First-principles data

| compound | symmetry | case | functional | remark | result |
|---|---|---|---|---|---|
| monoclinic HfO2 | P21/c | La on Hf's site next to interstitial Li, charge +1, spin 1/2, about C1 symmetry, nucleus: O with 3 Hf at 2.03 to 2.13 Å, 2.74 Å from the atom with the most spin | PBEsol on HSE06 geometries | the sign means little, as η is near 1 | quadrupole coupling eQVzz/h of ¹⁷O 0.57 MHz |
| additional yttrium atom in the amorphous NbN matrix | - | atom relaxed after insertion at the largest voids, unweighted mean over sites | r2SCAN | this method missed its lab check; a learned potential made the glass; the glass settled further at some sites; other atoms move most in some hops; single hops understate the barrier to diffusion | barrier of the easiest single hop 2.94 eV; solution energy at the easiest hop's saddle (against bulk Y) 1.74 eV |
| O-deficient site (V_O) with added Se close to the a-SiO₂/a-InGaZnO₄ interface | - | 0.8 Å into the a-InGaZnO₄ from interface 1 | HISS | one site in one model; a metastable level in HSE06; the glass itself may hold the carrier; the same calculation in HSE06 missed its lab check | transition level above valence band of amorphous InGaZnO4 (+2/+1) 2.73 eV |
| amorphous mixed oxide of indium, gallium and zinc in the atomic proportions 5:1:6 | - | O atom (neighbours Zn at 2.02 Å (which has 4 O), In at 2.05 Å (4 O), In at 2.07 Å (4 O); 2.67 Å from the defect) at an O vacancy (charge +1; the missing O was bonded to 2 In and 2 Zn; nearest metals Zn at 2.1 Å, In at 2.1 Å, Zn at 2.2 Å, In at 2.3 Å and Ga at 3.7 Å) | r2SCAN | not checked against measurements; a learned potential made the glass; the structure isn't a minimum in HSE06; it may ionize in a larger cell; this form is never the stable one in HSE06 | isotropic ¹⁷O hyperfine coupling -89.0 MHz; principal ¹⁷O hyperfine value (smallest in size) -71.0 MHz; principal ¹⁷O hyperfine value (middle in size) -72.0 MHz; principal ¹⁷O hyperfine value (largest in size) -126 MHz |
| AlN | - | nearest-neighbor Nᵢ–Sc_Al pair, charge +2, spin 1/2, about Cs symmetry, nucleus: Sc with 6 N at 2.00 to 2.34 Å, part of the defect, 2.33 Å from the atom with the most spin | r2SCAN on HSE06 geometries | - | net spin on the atom (in its Voronoi cell) 0.022 electrons |
| an O vacancy near the interface of HfO2 on In-terminated InP(001) | - | 0.3 Å into the amorphous HfO2 from interface 1, the upper cation-terminated (001) face of InP against HfO2, at a site bonded to 1 Hf + 2 In | HISS | one site in one model; includes a wider rearrangement of the stack; not converged with the cell's size; a lower structure may be missing; the same calculation in HSE06 missed its lab check | effective correlation energy U (charge +1) -1.20 eV |
| AlCl₂(H₂O)-AsH₂ + H₂O₂ reaction in water (Al–As bond oxidation, cluster model of AlAs) | - | microsolvated by 3 additional H2O, c(etchant) = 1 mol/L, oxidation in multiple steps | PBE0-D3(BJ)/SMD//B3LYP-D4 | this method missed its lab check; includes the metal's uptake of water; the metal may hold too few waters | Gibbs energy of the reactant complex relative to the separated reactants (25 °C) -7.4 kJ/mol; Gibbs energy of the first transition state relative to the separated reactants (H transfer, 25 °C) 24.7 kJ/mol; Gibbs energy of the first intermediate relative to the separated reactants (with the bond whole and no new group other than water on the metal, 25 °C) -42.4 kJ/mol; Gibbs energy of the second transition state relative to the separated reactants (Al-O forms, 25 °C) -7.7 kJ/mol; Gibbs energy of the second intermediate relative to the separated reactants (with the bond whole and a new group other than water on the metal, 25 °C) -28.6 kJ/mol; Gibbs energy of the third transition state relative to the separated reactants (2 H transfers, 25 °C) -5.7 kJ/mol |
| amorphous mixed oxide of indium, gallium and zinc in the atomic proportions 5:1:3 | - | Zn atom (bonded to 4 O; 3.93 Å from the defect) at an O vacancy with one H 2.4 Å away (charge -1; as H on metal; the missing O was bonded to 2 In, 1 Ga and 1 Zn; the metals nearest to the vacant site are In at 1.5 Å, In at 1.8 Å, Zn at 2.6 Å, Ga at 2.9 Å and Zn at 3.7 Å) | LAK on r2SCAN geometries | such values missed their lab check; a learned potential made the glass; it may ionize in a larger cell; metals trap two of the electrons, and in HSE06 such forms are almost never as stable as charge +1 | quadrupole coupling C_Q of ⁶⁷Zn -18.6 MHz |
| interstitial W atom in amorphous hydrogenated silicon carbonitride, a-SiCN:H, containing 21 at.% H | - | charge state +1, E_F at midgap, averaged over the lowest-energy site of each cell | r2SCAN+rVV10 on r2SCAN geometries | not checked against measurements; the glass is a bond-switching model; the guest binds to a flaw of the glass in some cells; the glass settled further in some cells | solution energy (against bulk W) 1.81 eV; solution energy (against a free W atom) -6.55 eV |
| cubic Y2O3 | Ia-3 | Bi on Y's site, on the Y site with 6 O neighbours at a mean 2.28 Å, net spin 1 μB at charge +1 and 0 μB at charge 0 | r2SCAN | one charge is never the lowest (negative U); the host also self-traps holes; from an extrapolated curve; such barriers missed their lab check, and real ones can be far lower | classical capture barrier from the configuration-coordinate curves (hole capture at charge 0) 0.01 eV |
| the reaction Mo(N(CH3)2)4* → Mo(CH3NCH2)(N(CH3)2)3* + H* on Mo(110) precovered with 5.7 CH3 per nm² | - | 1.75 nm² cell | rev-vdW-DF2 | this method missed its lab check on clean surfaces' barriers | activation barrier from the adsorbed reactant 0.29 eV; energy of the transition state less that on the clean surface, both relative to the gas 3.27 eV |
| a-InGaO (In:Ga = 1:2) | - | O atom (bonded to 2 In and 1 Ga; 3.38 Å from the defect) at an O vacancy (charge +2; the missing O was bonded to 2 In and 2 Ga; nearest metals In at 2.0 Å, Ga at 2.3 Å, Ga at 2.4 Å, In at 2.5 Å and In at 3.5 Å) | HSE06 on r2SCAN geometries | such values missed their lab check; a learned potential made the glass; the sign means little, as η is near 1 | quadrupole coupling C_Q of ¹⁷O -2.97 MHz |
| transition state of the gas-phase ligand exchange Ru(acac)3 + BH3 → RuH(acac)2 + BH2OC(CH3)(CHC(CH3)(O)) | - | doublet path, step 1 of 2; acac: acetylacetonate | ωB97X-D3(BJ) | - | B-O distance (bond that the reaction forms) 1.54 Å; B-O Mayer bond order (bond that the reaction forms) 0.58 |
| a-InGaO (In:Ga = 1:5) | - | Ga atom (bonded to 4 O; 3.64 Å from the defect) at an O vacancy holding one H (charge +1; as H on metal; the missing O was bonded to 1 In and 2 Ga; nearest metals Ga at 1.9 Å, Ga at 2.1 Å, In at 2.2 Å, Ga at 3.6 Å and Ga at 3.6 Å) | r2SCAN | such values missed their lab check; a learned potential made the glass | quadrupole coupling C_Q of ⁷¹Ga 32.0 MHz; field-gradient asymmetry η 0.69 |
| hydroxylated α-Al₂O₃(0001) (15.3 bridging OH/nm²) | - | band of the O-H stretch of hydrogen-bonded OH bonded to two Al and Hf (2 modes per cell) at the reacting site before the step O-H* + O-Hf(OH)3* → (O)2Hf(OH)2* + H2O (earlier: HfCl4 binds at O-H and loses Cl as HCl, then H2O replaces the grafted group's Cl with OH, releasing HCl (three times)), supercell cross-section 1.4 nm² | PBEsol | - | mean length of the stretching bonds 0.999 Å |
| pristine p(2×2)-reconstructed Ge(100) with buckled dimers | - | surface Ge atom (bonded to 3 Ge, and to Al of the adsorbate; 0.2 Å below the adsorbate-free surface's top heavy atom; one of 2 alike) beside the adsorbed product of the step AlMe3 → AlMe2* + Me*, θ = 0.78 nm⁻² | r2SCAN ΔSCF on r2SCAN+rVV10 geometries | its lab check passed, but had no case like this; a 3p hole stands in for the 3d one; the product may have lower forms | core-level Ge 3d5/2 binding energy (from the vacuum level of the adsorbate-free surface, calibrated to one measured line) 33.22 eV; core-level Ge 3d5/2 binding-energy shift (relative to the substrate's own line) -0.58 eV; initial-state part of the Ge 3d5/2 shift (relative to the substrate's own line) -0.61 eV; final-state (screening) part of the Ge 3d5/2 shift (relative to the substrate's own line) 0.03 eV |